DFT results

r²SCAN+rVV10 gives the (11-20) surface plane of 15R-ZnS (#160) a surface energy per unit area of 0.65 J/m².